Computed values

Within transition-state theory on HSE06-D3(BJ)//r2SCAN+rVV10, the reaction SiH3CH3(g) → SiH2CH3* + H* (dissociative adsorption) at the two atoms of one dimer (bare Ge and bare Ge) on clean silicon (001) surface with a 2×1 reconstruction (2.36 nm² supercell) (remark: r2SCAN+rVV10 missed its lab check on barriers) is found to have a log10[k(800 °C)/s⁻¹], starting from the adsorbed state of 9.4 and a log10[k(1000 °C)/s⁻¹], starting from the adsorbed state of 9.8.
The etch step (*Si)SiH(OH)2 → *SiH + Si(OH)2(g) (Si(OH)2 leaving) on mono-H-terminated Si(111), one H per top-layer Si (1.15 nm² supercell) was studied in transition-state theory on ωB97M-V//r2SCAN+rVV10 with a CCSD(T) cluster correction (remark: r2SCAN+rVV10 missed its lab check on barriers), where its log10 k for crossing the barrier at 25 °C (k in s⁻¹) equals -25.4, its log10 k for crossing the barrier at 250 °C (k in s⁻¹) equals -8.9 and its log10 k for crossing the barrier at 600 °C (k in s⁻¹) equals -0.2.
Within transition-state theory on r2SCAN+rVV10, the reaction O-H* + O-AlMe2* → (O)2AlMe* + CH4 (later ligand exchange; following O-H* + AlMe3 → O-AlMe2* + CH4; the grafted Al is bonded to one O and one OH of the surface) on amorphous SiO2 with 4.1×10¹⁴ OH/cm² (1.45 nm² supercell) (remark: this method missed its lab check on barriers; a higher saddle may lie on the way; one patch of a glass that a learned potential made) is found to have a log10 k (k in s⁻¹) at 100 °C of 5.7, a log10 k (k in s⁻¹) at 200 °C of 7.1, a log10 k (k in s⁻¹) at 300 °C of 8.0 and a log10 k (k in s⁻¹) at 400 °C of 8.7.
Within transition-state theory on HSE06-D3(BJ)//r2SCAN+rVV10, the reaction Mg(C5H5)2(g) + H* → MgC5H5* + C5H6(g) (exchange with a surface group; the molecule's C atom bonds to the surface group's H atom, and the rest of the molecule stays on the surface) at a surface Al atom on AlN(0001) surface with hydrogen adatoms (H on 3 of every 4 surface atoms, 1.00 nm² slab cell) (remark: not checked against measurements; the products lie above the transition state) is found to have a log10 k (s⁻¹) for barrier crossing starting from an intermediate, 1100 °C of 5.3, a log10 k (s⁻¹) for barrier crossing starting from an intermediate, 1350 °C of 6.5 and a log10 k (s⁻¹) for barrier crossing starting from an intermediate, 1600 °C of 7.4.
Within transition-state theory on rev-vdW-DF2//r2SCAN+rVV10, the etch step (*Ge)3GeH + H2O(g) + NH3(g) → (*Ge)3Ge(OH) + H2(g) + NH3(g) (H2O replacing H, with NH3 as the proton's relay) on Ge(111), with one H on each top Ge atom (1.25 nm² cell) (remark: r2SCAN+rVV10 missed its lab check on barriers) is found to have a log base 10 of the per-second reaction rate constant of the adsorbed species at 25 °C of -8.5, a log base 10 of the per-second reaction rate constant of the adsorbed species at 250 °C of -0.5 and a log base 10 of the per-second reaction rate constant of the adsorbed species at 600 °C of 3.8.
The reaction O-H* + HfCl4 → O-HfCl3* + HCl (first ligand exchange) on hydroxylated bixbyite In2O3(111), with 3.4 bridging OH per nm² (1.78 nm² cell) was studied in transition-state theory on RPBE//r2SCAN+rVV10 (remark: r2SCAN+rVV10 missed its lab check on barriers; the products lie above the transition state; the saddle may be that of another motion), where its log10[k(100 °C)/s⁻¹], starting from the adsorbed state equals -0.6, its log10[k(200 °C)/s⁻¹], starting from the adsorbed state equals 2.4, its log10[k(300 °C)/s⁻¹], starting from the adsorbed state equals 4.4 and its log10[k(400 °C)/s⁻¹], starting from the adsorbed state equals 5.8.
Within transition-state theory on RPBE//r2SCAN+rVV10, the reaction H* + H* → H2(g) (recombinative desorption) at neighbouring atoms of two dimers in one row (Ge-H and Sn-H) on otherwise unpassivated Ge(001)-(2×1) (2.56 nm² supercell) (remark: r2SCAN+rVV10 missed its lab check on barriers) is found to have a log10 k (k in s⁻¹) at 300 °C of 4.5, a log10 k (k in s⁻¹) at 400 °C of 5.8 and a log10 k (k in s⁻¹) at 500 °C of 6.8.
The reaction As (adatom) + Si (top layer) → As (top layer) + Si (adatom) (an adatom's exchange into the top layer) on clean strained Si(001)-(2×1), ε∥ = −3.0% (2.22 nm² supercell) was studied in transition-state theory on r2SCAN+rVV10 (remark: not checked against measurements; a bare dimer is flat rather than buckled in some state), where its log10 k (k in s⁻¹) at 400 °C equals 4.4, its log10 k (k in s⁻¹) at 600 °C equals 6.3, its log10 k (k in s⁻¹) at 800 °C equals 7.5 and its log10 k (k in s⁻¹) at 1000 °C equals 8.4.
The reaction NMe2* → NMe* + CH3* (ligand's decomposition on a metal; following HNMe2 → NMe2* + H) on bare Ir(111) surface (1.02 nm² supercell) was studied in transition-state theory on rev-vdW-DF2//r2SCAN+rVV10, where its log10 k (k in s⁻¹) at 100 °C equals -6.7, its log10 k (k in s⁻¹) at 200 °C equals -2.4, its log10 k (k in s⁻¹) at 300 °C equals 0.4 and its log10 k (k in s⁻¹) at 400 °C equals 2.4.
The reaction N-H* + N-SiH2I* → (N)2SiH2* + HI (later ligand exchange; following N-H* + SiH2I2 → N-SiH2I* + HI; the grafted Si is bonded to one NH of the surface) on β-Si3N4(0001) with 6.0 NH2 and 6.0 NH per nm² (1.50 nm² cell) was studied in transition-state theory on ωB97M-V//r2SCAN+rVV10 with a CCSD(T) cluster correction (remark: r2SCAN+rVV10 missed its lab check on barriers; the products lie above the transition state), where its log10 k (k in s⁻¹) at 100 °C equals 1.2, its log10 k (k in s⁻¹) at 200 °C equals 3.4, its log10 k (k in s⁻¹) at 300 °C equals 4.8 and its log10 k (k in s⁻¹) at 400 °C equals 5.8.
Within transition-state theory on HSE06-D3(BJ)//r2SCAN+rVV10, the ligand transfer F* + Al(CH3)3 → CH3* + AlF(CH3)2, which hands CH3 to a top Al atom (originally bonded to 5 F) on (11-20) surface of α-AlF3 (1.39 nm² supercell) (remark: r2SCAN+rVV10 missed its lab check on barriers; a higher saddle may lie on the way; the products lie above the transition state) is found to have a log10 of the kinetic constant in s⁻¹ for the adsorbed molecule passing over the barrier at 150 °C of 10.1, a log10 of the kinetic constant in s⁻¹ for the adsorbed molecule passing over the barrier at 250 °C of 10.7 and a log10 of the kinetic constant in s⁻¹ for the adsorbed molecule passing over the barrier at 350 °C of 11.1.
The reaction CH3* + H* → CH2* + H2(g) (elimination from an adsorbed fragment; the group's H leaves with the other site's H, and its C atom bonds to that site) at two neighbouring atoms of a step's edge (Si-CH3 and Si-H) on 4H-SiC(000-1) with single-bilayer steps and hydrogen passivation everywhere but the reaction site (2.62 nm² supercell) was studied in transition-state theory on RPBE//r2SCAN+rVV10 (remark: not checked against measurements), where its log10 k (k in s⁻¹) at 1100 °C equals 0.5, its log10 k (k in s⁻¹) at 1350 °C equals 2.6 and its log10 k (k in s⁻¹) at 1600 °C equals 4.1.
The etch step *PtF4 + *F → PtF5(g) (the Pt is an adatom, and takes F from the terrace) on Pt(111) with 0.9 F/nm² on the terrace (1.07 nm² supercell) was studied in transition-state theory on RPBE//r2SCAN+rVV10 (remark: not checked against measurements; its electronic state is in doubt; the products lie above the transition state), where its log10 of the first-order rate constant for the step from the initial state, in s⁻¹, at 25 °C equals -2.9, its log10 of the first-order rate constant for the step from the initial state, in s⁻¹, at 250 °C equals 3.6 and its log10 of the first-order rate constant for the step from the initial state, in s⁻¹, at 600 °C equals 7.0.
The reaction Cl* + H* → HCl(g) (recombinative desorption) at neighbouring atoms of two dimers in one row (Si-Cl and Si-H) on Si0.25Ge0.75(001)-(2×1) at the Si in-plane lattice parameter (ε = −3.0%), otherwise clean (2.36 nm² supercell) was studied in transition-state theory on r2SCAN+rVV10 (remark: this method missed its lab check on barriers; a state with two lone dangling bonds may have a lower, spin-polarized form; one random arrangement of the alloy; the products lie above the transition state; the saddle may be that of another motion), where its log10 k (k in s⁻¹) at 300 °C equals -5.9, its log10 k (k in s⁻¹) at 400 °C equals -2.9 and its log10 k (k in s⁻¹) at 500 °C equals -0.6.
Within transition-state theory on RPBE//r2SCAN+rVV10, the reaction Te (adatom) + Si (top layer) → Te (top layer) + Si (adatom) (an adatom's exchange into the top layer) on clean strained Si(001)-(2×1), ε∥ = +1.5% (2.44 nm² supercell) (remark: not checked against measurements; a bare dimer is flat rather than buckled in some state; a lower path may exist; a structure isn't fully relaxed; on this stretched face a flat dimer may be lower) is found to have a log10 k (k in s⁻¹) at 400 °C of -3.7, a log10 k (k in s⁻¹) at 600 °C of 0.2, a log10 k (k in s⁻¹) at 800 °C of 2.7 and a log10 k (k in s⁻¹) at 1000 °C of 4.3.
Within transition-state theory on HSE06-D3(BJ)//r2SCAN+rVV10, the etch step (*NH)2(*O)Si(OH) + HF(g) + H2O(g) → (*NH)(*O)SiF(OH) + *NH2 + H2O(g) (HF breaking the Si-N back bond, with H2O as the proton's relay) on amorphous Si2N2O with 1.7 NH2, 3.4 OH and 3.4 NH per nm² (at the Si that starts bonded to O at 1.62, O at 1.66, N at 1.70 and N at 1.73 Å, whose 1.73 Å bond breaks, 1.18 nm² cell) (remark: r2SCAN+rVV10 missed its lab check on barriers; its edge-sharing tetrahedra may be unusually reactive; one patch of a glass that a learned potential made; one site of one small amorphous model; the surface is metastable, as it has a lower form) is found to have a log base 10 of the per-second reaction rate constant of the adsorbed species at 25 °C of -7.6, a log base 10 of the per-second reaction rate constant of the adsorbed species at 250 °C of 0.4 and a log base 10 of the per-second reaction rate constant of the adsorbed species at 600 °C of 4.5.
The reaction NH2* + H* → NH3(g) (recombinative desorption) at two neighbouring top atoms (In-NH2 and Ga-H) on otherwise H-terminated GaN(0001) (H on 3 of every 4 surface atoms, 1.05 nm² slab cell) was studied in transition-state theory on r2SCAN+rVV10 (remark: this method missed its lab check on barriers; the products lie above the transition state; the surface rearranged as it relaxed), where its log10 k (k in s⁻¹) at 700 °C equals 3.8, its log10 k (k in s⁻¹) at 900 °C equals 5.5 and its log10 k (k in s⁻¹) at 1100 °C equals 6.8.
The reaction C5H5* → C5H4* + H* (ligand's decomposition on a metal; following CpH → C5H5* + H) on bare Rh(111) surface (0.99 nm² supercell) was studied in transition-state theory on r2SCAN+rVV10 (remark: r2SCAN+rVV10's magnetism here may be an artefact), where its log10 k (k in s⁻¹) at 100 °C equals -0.5, its log10 k (k in s⁻¹) at 200 °C equals 2.4, its log10 k (k in s⁻¹) at 300 °C equals 4.3 and its log10 k (k in s⁻¹) at 400 °C equals 5.7.
Within transition-state theory on rev-vdW-DF2//r2SCAN+rVV10, the reaction SiCl4 → SiCl3* + Cl* (dissociative adsorption) on bare Ru(0001) surface (1.01 nm² supercell) (remark: r2SCAN+rVV10 missed its lab check on barriers) is found to have a log10[k(400 °C)/s⁻¹], starting from the adsorbed state of 11.0.